Computed values

formula; symmetry; method; remark; result
CdAuSn; P6_3/mmc; DFT (PBEsol); doubtful; density of states N(E) averaged over approximately EF ± 0.2 eV 0.348 states/eV per atom
W2CSi; P-6m2; PET-OMAD-S (machine-learned potential); without LO-TO splitting; highest phonon wavenumber at q = 0 (without LO–TO splitting) 670 cm-1
CsCl-type IrAl; -; DFT (PBEsol); -; atomic volume 13.4 Å³/atom
Nb4CN2; I4/mmm; DFT (r2SCAN); -; ΔEf -0.98 eV/atom